At the PBE level, half-Heusler TiPdSn shows a magnetic moment of 0.0 μB per atom.

According to r2SCAN, AlRhF8 in C2/m has a magnetic moment of 0.0 μB per atom.

At the r2SCAN+rVV10 level, HgCrO4 in P21/c shows a magnetic moment of 0.0 μB per atom.

According to r2SCAN, Nb3PdB6 in Pmmn has a magnetic moment of 0.0 μB per atom.

At the r2SCAN+U level, A-type cerium(III) oxide shows a magnetic moment of 0.0 μB per atom.

At the r2SCANh level, Li2BaSrP2 in P-3m1 shows a magnetic moment of 0.0 μB per atom.

According to r2SCAN, Zr3Cd in P63/mmc has a magnetic moment of 0.2 μB per atom.

At the r2SCAN level, Ba2SrSb2 in Pnma shows a magnetic moment of 0.0 μB per atom.

According to r2SCAN+rVV10, Mn3Br8 in R-3m has a magnetic moment of 1.2 μB per atom.

At the r2SCAN+rVV10 level, Rb2AgGaI6 in P21/c shows a magnetic moment of 0.0 μB per atom.

At the r2SCAN+rVV10 level, TlSbTeSe in Cm shows a magnetic moment of 0.0 μB per atom.

At the r2SCAN level, Cs3CuO3 in Imm2 shows a magnetic moment of 0.0 μB per atom.

At the r2SCAN level, SrNb2V2O11 in Cm shows a magnetic moment of 0.0 μB per atom.

At the r2SCAN+rVV10 level, nickel monosilicide in Pmmn shows a magnetic moment of 0.0 μB per atom.

At the r2SCAN level, Np2Tc3Si4 in P21/c shows a magnetic moment of 0.8 μB per atom.

According to PBE, TiB4 in Immm has a magnetic moment of 0.0 μB per atom.

According to r2SCAN+D4, (AsCl3)(BrCl) in P1 has a magnetic moment of 0.0 μB per atom.

At the r2SCAN+rVV10 level, Fr2Rb2OBr2 in I4/mmm shows a magnetic moment of 0.0 μB per atom.

According to r2SCAN, CsCo2F6 in Fd-3m has a magnetic moment of 0.0 μB per atom.

According to r2SCAN, Chevrel-phase SnMo6S8 has a magnetic moment of 0.0 μB per atom.

According to r2SCAN+rVV10, Cs2Bi4OF12 in F-43m has a magnetic moment of 0.0 μB per atom.

At the r2SCAN level, CoBe3 in P3m1 shows a magnetic moment of 0.0 μB per atom.

According to r2SCAN, Y2Au3Si in Cm has a magnetic moment of 0.0 μB per atom.

According to r2SCAN, Pt2Al3 in P63/mmc has a magnetic moment of 0.0 μB per atom.